Compound & Space group & Case & Theory & Result & experiment \\
\hline
trigonal BiGeAsO$_6$ & P312 & - & r2SCAN meta-GGA & formation energy -1.55 eV per atom & - \\
Ba2Sr4N3H3 & C2/m & - & r²SCAN+rVV10 & change of the mean refractive index with pressure 20.53 10⁻³ per GPa; largest stress-optic coefficient 27.89 per TPa; largest acousto-optic figure of merit for longitudinal sound 35.42 10⁻¹⁵ s³/kg; largest Brillouin figure n⁷p²/ρv 1549 10⁻⁹ m² s/kg & - \\
hexagonal AuBi & P6$_3$/mmc & - & DFT (PBEsol) & logarithmic mean energy of the phonons that couple 6.1 meV; London penetration depth without defects 30 nm; coherence length without defects 881 nm; spread of the superconducting gap over the Fermi surface 20 %; product of λ and the phonons' mean square energy 36 meV² & - \\
rhombohedral PbBi$_2$Si$_2$O$_8$ & R$\bar{3}$m & - & HSE06 hybrid DFT & calculated least direct gap 3.01 eV & - \\
cubic Cs$_2$CaZnF$_6$ & Fm$\bar{3}$m & - & r2SCAN meta-GGA & formation energy -3.26 eV per atom & - \\
Na2Nb4O11 & Cmm2 & - & r2SCAN meta-GGA & density 4.43 g/cm³; energy above competing phases 31 meV/atom; cohesive energy 6.26 eV/atom & Na2Nb4O11 (C2/c): density 4.82 g/cm³ (X-ray density) \\
monoclinic Rb$_2$(IO$_3$)(NO$_3$) & Cm & - & r2SCAN meta-GGA & density 3.80 g/cm³; energy above competing phases 21 meV/atom; cohesive energy 3.47 eV/atom & - \\
anatase-type tantalum oxynitride & - & - & HSE06+D3 & calculated band gap 2.62 eV & TaON (P21/c): band gap 2.5 eV \\
rhombohedral CaSn(BO$_3$)$_2$ & R$\bar{3}$ & - & r²SCAN, of the electrons alone, at long wavelengths & refractive index 1.758; birefringence 0.120 & refractive index 1.66 (nordenskiöldine, dolomite type, at 589 nm, along c, natural mineral), size of the birefringence 0.118 (nordenskioldine) \\
monoclinic PbBrCl$_3$ & C2/m & - & r²SCAN+rVV10 & magnetic moment 0.00 μB per atom & - \\
tetragonal SrHg$_2$BeS$_4$ & I$\bar{4}$2m & - & r2SCAN meta-GGA & magnetic moment 0.00 μB per atom & - \\
BaCd3In2 & P6/mmm & wavelength: 633, thickness: 10 & DFT (PBE) & least plasma energy over polarisations 4.62 eV; reflectance at 633 nm 71 %; plasmonic quality −ε1/ε2 at 633 nm 0.86; lightness L* 88; redness a* 0.00; yellowness b* 1 & - \\